DFT results

formula  space group  theory  remark  result
hexagonal Sn2Al3RuY3  P-62m  r2SCAN  -  Sn 5s orbital occupancy per atom 1.2; occupied Sn 5s band center relative to the Fermi level -7.89 eV; Sn 5p orbital occupancy per atom 3.0; occupied Sn 5p band center relative to the Fermi level -2.56 eV
La3Pt3Bi4  I-43d  r2SCAN+rVV10  -  V/N 26.3 Å^3/atom
rhombohedral RhIn3Li4O8  R-3m  r2SCAN shifted to the HSE06 gap  -  refractive index in the long-wavelength limit 1.99; high-frequency relative permittivity 3.96; refractive index at 589 nm 2.03; birefringence in the long-wavelength limit 0.085; birefringence at a wavelength of 589 nm 0.093; reciprocal dispersive power 32
monoclinic RhSr2H7  C2/c  r2SCAN  -  closest Rh–H contact distance 1.64 Å; closest Sr–H contact distance 2.45 Å
monoclinic Au3MgBa6  P21/m  r2SCAN  -  NN Au–Au separation 3.02 Å; closest Mg–Au contact distance 3.14 Å; closest Ba–Au contact distance 3.25 Å
orthorhombic PuYS3  Pnma  r2SCAN  -  ΔE_hull 2 meV per atom; cohesive energy (E_coh) 5.53 eV atom⁻¹; crystallographic density Dx 6.41 g/cm³; formation enthalpy with spin-orbit coupling -2.269 eV atom⁻¹
tetragonal tantalum  P-421m  r2SCAN  -  mean Bader effective charge QB of Ta 0.00 e
MnIr6Ga5  Cmmm  r2SCAN  -  closest Ir–Ga contact distance 2.59 Å; closest Mn–Ir contact distance 2.65 Å
rhombohedral C12H36Cl3CrO6S6  R-3  r2SCAN+rVV10  -  O 2p orbital occupancy per atom 4.8; oxygen 2p band centre (filled states only, valence band top at zero) -4.00 eV; S 3p orbital occupancy per atom 2.7; sulfur 3p band centre (filled states only, valence band top at zero) -4.84 eV; Cl 3p orbital occupancy per atom 5.8; chlorine 3p band centre (filled states only, valence band top at zero) -0.44 eV
TlMo2O2Cl7  P-1  r2SCAN+U+rVV10  -  ∂Eg/∂p -91.8 meV/GPa; theoretical V(dE_g/dV) 1.63 eV; theoretical aV (lowest direct gap) 1.63 eV; normalized volume derivative of the magnetic moment, (V/M)(dM/dV) 0.06; hydrostatic bulk modulus 17.8 GPa
tetragonal PdNb  P4/mmm  r2SCAN  metallic, and in good metals electrons carry most of the heat  bulk-to-shear modulus ratio 2.84; longitudinal elastic wave velocity (vl) 5.41 km/s; transverse sound velocity 2.65 km/s; mean sound velocity vm 2.97 km/s; Debye temperature θD 351 K; minimum lattice thermal conductivity 0.93 W m⁻¹ K⁻¹
La2NiScO6  P21/c  r2SCAN+U  -  mh at 11° to [100] 4.2 m₀; hole mass along the b-axis 4.5 m₀; hole effective mass at 11° from the normal to the ab plane 6.7 m₀